Computed values

Within HSE06+D3, TeSe₂ in #5 (-1.6% uniaxial deformation along [010]) (remark: doubtful: the k-points may have missed a band edge, or a crossing of bands) is found to have a calculated bandgap of 1.6 eV.

Within MACE-MPA-0 (machine-learned potential), MgSn3S2Se2 in R3m is found to have an elastic tensor component C44 of 27.25 GPa, a Poisson's ratio (Hill) of 0.323, a longitudinal wave speed cL in a polycrystal of 3.858 km s⁻¹, a polycrystalline transverse sound velocity of 1.974 km s⁻¹ and an elastic-constant Debye temperature TD of 225.7 K.

calcium fluoride (CaF₂) in #136 was studied in PET-OMAD-S (machine-learned potential), where its ΔE vs. fluorite phase equals 62.41 meV/atom.

Within SevenNet-0 (machine-learned potential), Sr₂AlBiO₆ in #87 is found to have a volume per atom of 13 Å3/atom.

TaAlRu₃ in #63 was studied in DFT-PBEsol, where its bulk modulus equals 263 GPa.

Hg4SeS3 in Amm2 was studied in DFT-HSE06, where its formation energy from the elements equals -0.2 eV atom⁻¹.

Within BEEF-vdW, Al₂Rh in #47 is found to have a density of states within about 0.2 eV of the Fermi energy of 0.311 states/eV per atom.

MoIr₂Cu in #123 was studied in rev-vdW-DF2, where its density of states within about 0.2 eV of the Fermi energy equals 0.882 states/eV per atom and its average Fermi velocity equals 4.966 10⁵ m/s.

SnMoS₂Se₂ in #156 was studied in rVV10, where its bulk modulus equals 40 GPa.

BeCd₂HgTe₄ in #121 was studied in WC, where its directional harmonic mean hole mass ⟨1/mh*⟩⁻¹ equals 0.146 mₑ.

Rb₂CaThO₄ in #10 ((010) biaxial strain, ε = +1.2%) was studied in r2SCAN+D4+SOC, where its total energy per atom referenced to zero strain equals 2.325 meV/atom and its ⟨σ∥⟩ (tension positive) equals 1.666 GPa.

LaPd₂Sn in #166 was studied in DFT-HSE06 (remark: without LO-TO splitting), where its ω_max(Γ) equals 168 cm-1.

cesium metaphosphate (CsPO₃) in #71 was studied in TASK, where its calculated bandgap equals 7.6 eV.

GaAlB₂P₄ in #6 ((100) biaxial strain, ε = -2.4%) was studied in DFT-r2SCAN, where its volume per atom equals 15 Å3/atom.

Within DFT-r2SCAN, MgAgGaSe₃ in #8 is found to have a formation energy from the elements of -0.8 eV atom⁻¹.

NaICl₂ in #166 was studied in PET-OMat-S (machine-learned potential) (remark: doubtful: the cell is unstable against strain in DFT), where its elastic tensor component C11 equals 5.85 GPa, its elastic tensor component C12 equals 22.63 GPa, its elastic tensor component C13 equals 3.08 GPa, its elastic tensor component C33 equals 11.73 GPa and its elastic tensor component C44 equals 4.65 GPa.

Mn₃FeNi₂ in #123 ((110) biaxial strain, ε = +3%) was studied in MEAM (force field), where its total energy per atom referenced to zero strain equals 17.62 meV/atom and its ⟨σ∥⟩ (tension positive) equals 7.485 GPa.

In₂AlGaAs₂Sb₂ in #6 ((001) biaxial strain, ε = +1.5%) was studied in DFT-PBEsol, where its volume per atom equals 29 Å3/atom.

Within DFT-PBEsol, SnGe in C2/m is found to have a volume per atom of 29 Å3/atom.

NbAg₃ in #129 was studied in PET-OMat-S (machine-learned potential), where its elastic tensor component C44 equals 47.84 GPa and its Poisson's ratio (Hill) equals 0.404.

Zn2InNO2 in Cmc21 was studied in DFT-r2SCAN (remark: without LO-TO splitting), where its ω_max(Γ) equals 598 cm-1.

Within PBEsol+DMFT, InGeCrF₆ in #143 is found to have a largest persistent d-electron local moment in the paramagnet of 2.959 μB and a largest instantaneous d-shell magnetic moment of 3.041 μB.

Rb2MgCdAs2 in P-4m2 was studied in MS2 (remark: doubtful: it includes the strain energy of another functional's geometry), where its formation energy from the elements equals -0.6 eV atom⁻¹.

Mn₂CoAl in #216 (-1% uniaxial deformation along [001]) was studied in WC, where its largest atomic spin magnetic moment equals 3.337 μB.